DFT results

SiGe2N4 [I-42d], neutral N self-interstitial, 28-atom supercell, elemental reference states
functional: GGA-PBEsol
defect formation energy: 4.08 eV

Nb2Zr2Hf2C3N3 [Pm]
functional: GGA-PBEsol
density: 9.604 g/cm³
mean distance to the nearest neighbour: 2.234 Å
lattice constant a: 5.565 Å
lattice constant b: 3.202 Å
lattice constant c: 7.794 Å
β of the conventional cell: 90.03 °

Hf2CN [P4/mmm]
functional: GGA-PBE
density of states within about 0.2 eV of the Fermi level: 0.211 states/eV per atom
mean Fermi velocity: 9.281 10⁵ m/s

Cd3S2Se(11-20) surface [P3m1], 4.3 Å thick
functional: GGA-PBE
surface energy: 0.25 J/m2